{"formula": "a Si dangling bond (backed by three O) near the interface of SiO2 on Si(110)", "case": "4.3 Å into the amorphous SiO2 from interface 2, total charge 0, reaction: Si-H + H2O → Si-OH + H2", "xc": "r2SCAN+rVV10 + transition-state theory with a kT/h prefactor", "remark": "one path at one site in one model; may include a change elsewhere in the stack; the reactants have a lower arrangement; not checked against measurements", "log10 of the zero-point-corrected forward rate per second (at 125 °C)": 4.0, "log10 of the zero-point-corrected forward rate per second (at 400 °C)": 7.9}
{"formula": "a regular Si-O bond near the interface of SiO2 on the polar faces of Al0.25Ga0.75N", "case": "1.4 Å into the amorphous SiO2 from interface 2, the N face, (000-1), of Al0.25Ga0.75N against SiO2, total charge 0, reaction: Si-O + H2 → Si-H + H-O", "xc": "RPBE + transition-state theory with a kT/h prefactor", "remark": "one path at one site in one model; the bonds that change differ from those named; the reactants have a lower arrangement; not checked against measurements", "log10 of the zero-point-corrected forward rate per second (at 125 °C)": -27.4, "log10 of the zero-point-corrected forward rate per second (at 400 °C)": -10.7}
{"formula": "Ga dangling bond with two As and one O back-bond near the Al₂O₃/cation-terminated In₀.₅Ga₀.₅As(001) interface", "case": "0.5 Å into the In0.5Ga0.5As from interface 1, the upper cation-terminated (001) face of In0.5Ga0.5As against Al2O3, total charge 0, reaction: Ga-H → bare Ga + H on a nearby anion", "xc": "HISS + transition-state theory with a kT/h prefactor", "remark": "one path at one site in one model; not checked against measurements", "log10 of the zero-point-corrected forward rate per second (at 125 °C)": -3.9, "log10 of the zero-point-corrected forward rate per second (at 400 °C)": 3.2, "log10 of the zero-point-corrected reverse rate per second (at 125 °C)": 9.5, "log10 of the zero-point-corrected reverse rate per second (at 400 °C)": 11.1}
{"formula": "Si dangling bond bonded to two Si atoms and one Ge atom near the SiO₂/strained Si₀.₅Ge₀.₅(001) interface, Si₀.₅Ge₀.₅ at the in-plane lattice constant of Si", "case": "0.8 Å into the Si0.5Ge0.5 from interface 2, total charge 0, reaction: Si-H + H′2 → Si-H′ + HH′", "xc": "r2SCAN+rVV10 + transition-state theory with a kT/h prefactor", "remark": "one path at one site in one model; the same calculation in HSE06 missed its lab check", "log10 of the zero-point-corrected forward rate per second (at 125 °C)": -16.2, "log10 of the zero-point-corrected forward rate per second (at 400 °C)": -4.1, "log10 of the zero-point-corrected reverse rate per second (at 125 °C)": -11.1, "log10 of the zero-point-corrected reverse rate per second (at 400 °C)": -1.0}
{"formula": "O vacancy near the interface of SiO₂ on the polar faces of GaN", "case": "1.1 Å into the amorphous SiO2 from interface 2, the N face, (000-1), of GaN against SiO2, total charge 0, reaction: Si-Si + a free H atom → Si• + H-Si, or a bridge of H", "xc": "HSE06 + transition-state theory with a kT/h prefactor", "remark": "one path at one site in one model; not checked against measurements", "log10 of the zero-point-corrected forward rate per second (at 125 °C)": 2.8, "log10 of the zero-point-corrected forward rate per second (at 400 °C)": 7.1, "log10 of the zero-point-corrected reverse rate per second (at 125 °C)": -7.9, "log10 of the zero-point-corrected reverse rate per second (at 400 °C)": 0.9}
{"formula": "an O vacancy near the interface of SiO2 on the polar faces of 4H-SiC", "case": "3.5 Å into the amorphous SiO2 from interface 1, the Si face, (0001), of 4H-SiC against SiO2, total charge +1, reaction: Si-H-Si → Si-Si + H on a nearby anion", "xc": "HISS + transition-state theory with a kT/h prefactor", "remark": "one path at one site in one model; not checked against measurements", "log10 of the zero-point-corrected forward rate per second (at 125 °C)": -22.0, "log10 of the zero-point-corrected forward rate per second (at 400 °C)": -7.5}
{"formula": "N vacancy near the interface of Si₃N₄ on the polar faces of Al₀.₂₅Ga₀.₇₅N", "case": "0.8 Å into the Al0.25Ga0.75N from interface 2, the N face, (000-1), of Al0.25Ga0.75N against Si3N4, total charge +2, reaction: H in the N vacancy → the vacancy + H on a nearby anion", "xc": "HISS + transition-state theory with a kT/h prefactor", "remark": "one path at one site in one model; not checked against measurements", "log10 of the zero-point-corrected forward rate per second (at 125 °C)": -13.9, "log10 of the zero-point-corrected forward rate per second (at 400 °C)": -2.7, "log10 of the zero-point-corrected reverse rate per second (at 125 °C)": -30.5, "log10 of the zero-point-corrected reverse rate per second (at 400 °C)": -12.5}
{"formula": "germanium dangling bond with two Si back-bonds and one Ge back-bond near the SiO₂/Si₀.₂₅Ge₀.₇₅(001) interface, Si₀.₂₅Ge₀.₇₅ relaxed", "case": "1.4 Å into the Si0.25Ge0.75 from interface 1, total charge 0, reaction: Ge-H → bare Ge + H in a nearby bond", "xc": "HSE06 + transition-state theory with a kT/h prefactor", "remark": "one path at one site in one model; more than one step, with one saddle converged; this method missed its lab check", "log10 of the zero-point-corrected forward rate per second (at 125 °C)": -14.3, "log10 of the zero-point-corrected forward rate per second (at 400 °C)": -3.0, "log10 of the zero-point-corrected reverse rate per second (at 125 °C)": 5.5, "log10 of the zero-point-corrected reverse rate per second (at 400 °C)": 8.8}